InGe2As(100) slab [I-42d] / r2SCAN+rVV10 / E_vac − E_F 4.53 eV
Mn2IrO6 [P42/mnm] / r2SCAN+U / heat of formation -1.57 eV/atom